Formula & Symmetry & System & Method & Remark & Result & measured \\
\hline
Pt & Fm-3m & - & MACE-MPA-0 (machine-learned potential) & - & shear modulus (Hill average) 49.09 GPa; Young's modulus (Hill average) 138.2 GPa; elastic constant C11 292.8 GPa; elastic constant C12 228.8 GPa; elastic constant C44 65.46 GPa; Poisson's ratio (Hill average) 0.408 & shear modulus = 62 GPa, Young's modulus = 172 GPa (293 K), C11 = 347 GPa (cubic, single crystal, 298 K), C12 = 251 GPa (fcc), C44 = 76.5 GPa (fcc), Poisson's ratio = 0.39 (fcc, 293 K) \\
Ag$_3$Cu$_3$Sn$_2$ & P$\bar{6}$m2, no. 187 & +2.4% uniaxial deformation along [1$\bar{1}$00] & r2SCAN & - & volume 16.7 Å³/atom & - \\
Al$_3$AsInN$_3$ & P3m1, no. 156 & lattice fixed to that of InGa$_3$N$_3$As & optB88-vdW & - & theoretical band gap 0.00 eV & - \\
Mn$_2$O$_7$SrV & Pmmn, no. 59 & - & PBE+U & - & net magnetic moment 0.64 μB/atom & - \\
MoRu3 & P-6m2 & +1.5% uniaxial strain along [11-20] & PET-OMat-S (machine-learned potential) & - & energy relative to the unstrained cell 3.011 meV/atom; uniaxial stress, positive in tension 4.468 GPa & - \\
BaAl2HfO6 & R3 & - & PET-OMat-S (machine-learned potential) & - & volume 11.5 Å³/atom & - \\
mullite-type Al$_4$Bi$_2$O$_9$ & - & (001) in-plane biaxial strain of +2% & HSE06@PBE & - & theoretical smallest direct gap 4.100 eV & - \\
CoGePdSi & Pmn2$_1$, no. 31 & - & PBEsol & - & density of states within about 0.2 eV of the Fermi level 0.341 states/eV per atom & - \\
L12 TaIr3 & Pm-3m & - & r2SCAN & - & density of states within about 0.2 eV of the Fermi level 0.315 states/eV per atom; mean Fermi velocity 6.536 10⁵ m/s; shear modulus (Hill average) 224.1 GPa; Young's modulus (Hill average) 554.5 GPa; elastic constant C11 576.4 GPa; elastic constant C12 239.4 GPa & - \\
O$_8$ScSi$_2$Ta & I$\bar{4}$m2, no. 119 & -2% uniaxial deformation along [001] & PBE & - & mean electron effective mass 1.94 m_e & - \\
O$_6$PbSrZr$_2$ & R3m, no. 160 & - & SevenNet-0 (machine-learned potential) & without LO-TO splitting & highest zone-center phonon frequency 788 cm-1 & - \\
Co$_2$Ir & P$\bar{3}$m1, no. 164 & +2.4% uniaxial deformation along [0001] & r2SCAN & not the ground state & density of states within about 0.2 eV of the Fermi level 1.007 states/eV per atom; mean Fermi velocity 3.656 10⁵ m/s; spin polarisation near the Fermi level -58.31 %; largest spin moment on one atom 2.043 μB & - \\
Hg$_6$S$_2$Se$_3$Te & P3m1, no. 156 & (0001) in-plane biaxial strain of +2% & r2SCAN & - & theoretical band gap 0.00 eV & - \\
Cd$_2$STe & P3m1, no. 156 & - & PBEsol & - & lowest optical phonon at the zone centre (negative if imaginary) 28.19 cm⁻¹ & - \\
F$_6$Pb$_2$Zn & I4/mmm, no. 139 & pressurized to 5 GPa & r²SCAN+rVV10 & - & theoretical smallest direct gap 4.834 eV & - \\
AlGa$_3$N$_6$Y$_2$ & P3m1, no. 156 & lattice fixed to that of Sc$_2$Ga$_3$AlN$_6$ & rSCAN & - & theoretical band gap 1.33 eV & - \\
HfN & P6$_3$/mmc, no. 194 & +3.6% strain along [0001], no Poisson relaxation & MACE-MPA-0 (machine-learned potential) & - & energy relative to the unstrained cell 23.00 meV/atom; uniaxial stress, positive in tension 16.80 GPa & - \\
Cu$_2$S & I4$_1$/amd, no. 141 & (001) in-plane biaxial strain of +1.5% & PET-MAD-S 1.6 (machine-learned potential) & - & energy relative to the unstrained cell 1.775 meV/atom; mean in-plane stress, positive in tension 1.250 GPa & - \\
Co$_4$In$_9$La$_{11}$ & Cmmm, no. 65 & - & PBE & - & lattice constant a 15.14 Å; lattice constant b 22.51 Å; lattice constant c 3.839 Å & - \\
GaS & - & two-dimensional (2D) nanosheet, uniaxial strain ε$_{yy}$ = +0.5%, y in-plane and ⊥ shortest lattice vector & PBE & - & ionization energy 6.26 eV & - \\
B2 RuSi & - & - & revPBE & - & volume 12.8 Å³/atom & - \\
AsLi$_2$O$_{12}$SbSr$_6$ & R$\bar{3}$, no. 148 & (11$\bar{2}$0) in-plane biaxial strain of +0.8% & PBEsol & - & volume 13.5 Å³/atom & - \\
α-BiB3O6 & C2 & +2.25% biaxial strain in the (100) plane, other dimensions held & PET-MAD-S 1.6 (machine-learned potential) & doubtful: it relaxed to a cell whose proportions differ from the given one's by over 8% & energy relative to the unstrained cell 4.616 meV/atom; mean in-plane stress, positive in tension 2.790 GPa & - \\
Ag$_5$CuSn$_2$ & Pmm2, no. 25 & - & PBE & - & volume 18.7 Å³/atom & - \\